DFT results

CCHCHCO(ads) → CCCHCO(ads) + H(ads) on the Mo(110) surface / r²SCAN+rVV10//rev-vdW-DF2 (remark: not checked against measurements) / surface reaction energy ΔE, each adsorbate in its own cell: 0.01 eV
4H-SiC [P63mc], Rh on Si's site, 4H polytype, hexagonal (h) Si site, charge +1, no free-carrier scattering, 1e20 defects/cm³ / HSE06 (partly with r²SCAN force constants) + T-matrix and Boltzmann transport (remark: the same calculation in r2SCAN missed its lab check on dopants that give free carriers; from a small supercell, whose images affect the defect strongly) / average defect scattering rate of 2 THz phonons from mass contrast alone: 0.63 ns⁻¹ / average defect scattering rate of 3 THz phonons from mass contrast alone: 4.5 ns⁻¹ / average defect scattering rate of 4 THz phonons from mass contrast alone: 26 ns⁻¹ / average defect scattering rate of 6 THz phonons from mass contrast alone: 360 ns⁻¹ / average defect scattering rate of 8 THz phonons from mass contrast alone: 88 ns⁻¹ / average defect scattering rate of 12 THz phonons from mass contrast alone: 64 ns⁻¹
amorphous InGaZnO<sub>4</sub> cooled from the melt at 3 K/ps, O atom (bonded to 1 Ga and 2 Zn; 3.98 Å from the defect) at an O vacancy holding one H (charge -1; as H on metal; the missing O was bonded to 1 In, 1 Ga and 1 Zn; nearest metals In at 1.7 Å, Ga at 1.8 Å, Zn at 2.1 Å, Zn at 2.8 Å and Ga at 3.1 Å) / HSE06 on r²SCAN geometries (remark: such values missed their lab check; a learned potential made the glass; metals trap two of the electrons, and in HSE06 such forms are almost never as stable as charge +1) / ¹⁷O quadrupole coupling C_Q (eQV_zz/h): 4.67 MHz
Pca2₁ ZrO<sub>2</sub> with an uncompensated oxygen-vacancy concentration of 1.56% of the O sublattice, monodomain (111) film under 0% biaxial epitaxial strain, Zr<sub>32</sub>O<sub>63</sub> cell, long axis along 1, polarization (relative to fluorite) along 3 / r²SCAN+rVV10 (remark: not checked against measurements) / stiffness matrix element C44: 87 GPa / stiffness matrix element C55: 90 GPa / stiffness matrix element C66: 127 GPa
O vacancy near the amorphous HfO<sub>2</sub>/amorphous In<sub>3</sub>GaZn<sub>2</sub>O<sub>8</sub> interface, 2.9 Å into the amorphous In3GaZn2O8 from interface 1, total charge +1, reaction: H in the O vacancy → the vacancy + H on a nearby anion / HISS + transition-state theory with a kT/h prefactor (remark: one path at one site in one model; the products have a lower arrangement; not checked against measurements) / log10(k<sub>reverse</sub> [s⁻¹]) at 125 °C, incl. ZPE: 3.7 / log10(k<sub>reverse</sub> [s⁻¹]) at 400 °C, incl. ZPE: 7.7
aqueous conversion of [Cu(C2H7NO)(H2O)4]²⁺ (octahedral, doublet, ligand bound by 1 alcohol OH and 1 amine N, protonated at coordinated alcohol O) to [Cu(C2H7NO)(H2O)4]²⁺ (square pyramidal, doublet, ligand bound by 1 amine N, protonated at alcohol O), ligand, in any protonation state: ethanolamine / LC-ωPBE-D3(BJ)/SMD//B3LYP-D4 with no outer waters (remark: not checked against measurements) / standard ΔG at 25 °C: 28.3 kJ mol⁻¹
dissociation step *CCHC(C)CHCHCC → *CCHCHC(C)CHC + *C on the (0001) facet of Ru / optB88-vdW//rev-vdW-DF2 (remark: the same calculation in rev-vdW-DF2 missed its lab check) / transition-state energy relative to the adsorbed reactant: 0.92 eV
the gas-phase insertion SiH(CH3)3 + SiHCl → CH3Si(CH3)2SiH2Cl / ωB97X-D3(BJ) / molar activation entropy from infinitely separated reactants along the singlet reaction path at 1 bar and 298 K: -161.3 J/(mol K) / zero-point energy of the singlet transition state relative to the separated reactants: 5.2 kJ mol⁻¹
α-cristobalite SiO2(101) with 4.9 single silanols per nm², etch step (*O)3Si(SH) + HF(g) + H2O(g) → (*O)3SiF + H2O(g) + H2S(g) (HF replacing SH, with H2O as the proton's relay), 1.63 nm² cell / HSE06-D3(BJ)//r²SCAN+rVV10 with a CCSD(T) cluster correction (remark: not checked against measurements) / total adsorption energy of the two co-adsorbed reactants (negative for exothermic adsorption): -1.13 eV / energy of the separated products relative to the separated reactants: -0.78 eV / final-state energy relative to the separated reactants (products still adsorbed): -1.67 eV / combined desorption energy of the two volatile products: 0.89 eV
aluminum- and germanium-doped HfO<sub>2</sub> in the nonpolar Pbcn o-phase (12.5% and 6.25% of cation sites, respectively) with a compensating oxygen deficiency of 3.12% of the O sites, zero pressure, one Hf<sub>26</sub>Al<sub>4</sub>Ge<sub>2</sub>O<sub>62</sub> SQS / PBEsol (remark: not checked against measurements; the polar phase is strongly distorted) / energy relative to the polar o-phase (Pca2_1): 6.1 meV per formula unit
the reaction SiBrI2* → SiI2* + Br* on Si-terminated C54-TiSi2(111) / harmonic transition-state theory on rev-vdW-DF2 (remark: this method missed its lab check on barriers) / 200 °C forward rate constant, log10(k/s⁻¹): 10.9 / 300 °C forward rate constant, log10(k/s⁻¹): 11.1 / 400 °C forward rate constant, log10(k/s⁻¹): 11.3 / log10 of the site-normalized backward rate constant in s⁻¹ at unit coverages, 300 °C: 10.4
amorphous InGaO_x (In/Ga = 1/2), In atom (neighbours O at 2.10, 2.14, 2.19, 2.23, 2.28 and 2.41 Å; H at 2.05 Å; nearest metal Ga at 3.13 Å; 2.05 Å from the defect) at an O vacancy holding two H (charge +1; as two H on metals; the missing O was bonded to 1 In and 2 Ga; nearest metals Ga at 1.8 Å, In at 2.4 Å, In at 3.1 Å, Ga at 3.3 Å and Ga at 3.4 Å) / LAK on r²SCAN geometries (remark: a learned potential made the glass; the isotropic part lacks core polarization; this form is never the stable one in HSE06) / Fermi contact term for ¹¹⁵In: -106 MHz / ¹¹⁵In A-tensor principal value (smallest by absolute value): -82.0 MHz / ¹¹⁵In hyperfine coupling tensor principal component (intermediate in magnitude): -112 MHz / largest-magnitude principal value of the ¹¹⁵In hyperfine tensor: -123 MHz
aqueous reaction in which NH<sub>3</sub> breaks the Ge-Ge bond of the Ge model cluster GeH<sub>2</sub>(GeH<sub>3</sub>)-GeH<sub>3</sub>, 1 M etchant, +3 explicit H2O, direct reaction, no adduct formed / ωB97M-V/SMD//B3LYP-D4 (remark: this method missed its lab check; no saddle was found, so a constrained structure stands in for it; in ωB97M-V/SMD it lies below a neighboring minimum, so is no barrier from that side) / Gibbs free energy of the first transition state (Ge-N bond formation and Ge-Ge bond cleavage) relative to the separated reactants at 25 °C: 134.2 kJ mol⁻¹
free-standing (100) slab of polar orthorhombic (Pca21) ZrO<sub>2</sub> with 6 cation layers, polar axis along c, under -1.5% biaxial strain, clean surfaces / LDA on r²SCAN+rVV10 geometries (remark: not checked against measurements) / γ<sub>surf</sub> (mean of both faces, relative to the equally strained crystal): 1.77 J/m2 / total energy referenced to the zero-strain bulk monoclinic phase (space group P21/c): 495.1 meV per cation / excess energy of the equally strained parent bulk over the zero-strain bulk monoclinic polymorph (P21/c): 35.5 meV per cation / magnitude of the vacuum-level step across the film: 0.00 eV
breaking of the V-O bond in a cluster model of V<sub>2</sub>O<sub>5</sub>, VO(OH)<sub>2</sub>-OVO(OH)<sub>2</sub>, on reaction with HF in the aqueous phase, 3 additional explicit H₂O, etchant at 1 mol L⁻¹, path starting with binding of the new group at the metal center / ωB97M-V/SMD//B3LYP-D4 (remark: this method missed its lab check; the metal has fewer neighbors than in many solids, so may react far more easily than its film; the metal may hold too few waters; ωB97M-V's barriers on metals are below measured ones; forms with a further bridge, which can be much lower, were left out) / gas-phase electronic contribution to the activation free energy at 25 °C: 43.4 kJ mol⁻¹ / implicit-solvent correction to the activation free energy at 25 °C: -67.5 kJ mol⁻¹ / ΔZPE term of the free-energy barrier ΔG‡ at 25 °C: 19.7 kJ mol⁻¹ / finite-temperature enthalpy correction to the Gibbs free energy barrier (without ZPVE) at 25 °C: -5.2 kJ mol⁻¹ / entropic contribution (−TΔS‡) to the Gibbs free energy of activation at 25 °C: 65.3 kJ mol⁻¹
single Ta_ad on bare, dimerized Si(100) (buckled, p(2×2)) / r²SCAN+rVV10 (remark: this method missed its lab check on metal adatoms) / adatom binding energy relative to the free atom (negative = bound): -6.796 eV
gaseous PdCp⁺, triplet, cation of: (cyclopentadienyl)palladium / ωB97M-V//ωB97X-D3(BJ) (remark: the singlet is spin-contaminated, so the true gap is probably about twice this) / triplet-to-singlet electronic energy change: 0.15 eV
amorphous Ga<sub>2</sub>O<sub>3</sub>, Ga atom (bonded to 5 O at 1.83 to 2.02 Å), pristine, quenched model 2 / HSE06 on r²SCAN geometries (remark: such values missed their lab check; a learned potential made the glass) / C_Q(⁷¹Ga): -17.1 MHz
bare Cu(111), reaction MeSO3H → CH3O3S* + H* (by C-H scission; MeSO3H = methanesulfonic acid), 0.88 nm² cell, gas at 10 Pa / transition-state theory on r²SCAN+rVV10 (remark: this method missed its lab check on sticking probabilities; assumes that the H is carried off; with estimated vibrations) / log₁₀ of the net reaction rate per surface site (s⁻¹) at 150 °C, side reactions ignored: -6.9 / log₁₀ of the net reaction rate per surface site (s⁻¹) at 250 °C, side reactions ignored: -5.6 / log₁₀ of the net reaction rate per surface site (s⁻¹) at 350 °C, side reactions ignored: -4.6 / log₁₀ of the net reaction rate per surface site (s⁻¹) at 450 °C, side reactions ignored: -3.9
Σ43 (335)[1-10] symmetric tilt grain boundary in rock-salt ZrN / RPBE (remark: not checked against measurements) / grain boundary energy: 2.126 J/m2
Ge(110):Cl, reaction H2(g) + Cl* → H* + HCl(g) (exchange with a surface group; the two bonds swap partners) at a surface Ge atom, lateral cell area of 1.36 nm² / r²SCAN+rVV10 (remark: not checked against measurements; a higher saddle may lie on the way; includes the strain of a crowded layer) / activation barrier relative to the adsorbed state: 1.74 eV / transition-state energy relative to the separated reactants: 1.67 eV / activation energy of the reverse reaction starting from the adsorbed products: 1.69 eV
Ru(C<sub>2</sub>H<sub>4</sub>)Cl(CO)<sub>3</sub>* → RuCl(CO)<sub>3</sub>* + C<sub>2</sub>H<sub>4</sub>* on Al-terminated RuAl(100) / optB88-vdW//rev-vdW-DF2 (remark: this method puts whole depositions too far uphill) / surface reaction energy ΔE, each adsorbate in its own cell: -0.64 eV
Si<sub>3</sub>Ge (P-4m2) with a substitutional As concentration of 3.8×10²⁰/cm³ (3.12% of Ge lattice sites), ordered-alloy model without spin-orbit coupling, periodic arrangement of neutral dopant atoms, undoped bulk r2SCAN cell dimensions / TASK on r²SCAN geometries (remark: not checked against measurements) / energy of the conduction valley at 0.33 of the way from Γ to Z relative to the band edge (undoped host): 0.254 eV / change on doping in the energy of the conduction valley at 0.33 of the way from Γ to Z relative to the band edge: 0.058 eV
magnesium- and titanium-codoped wurtzite Al<sub>0.67</sub>Sc<sub>0.33</sub>N, with 2.08% and 2.08% of cation sites occupied, respectively, zero stress, single Al<sub>30</sub>Sc<sub>16</sub>TiMgN<sub>48</sub> SQS, lowest-energy unconstrained switching path found, 48 f.u. reversed / r2SCAN (remark: not checked against measurements) / switching barrier E<sub>b</sub>: 68.7 meV per formula unit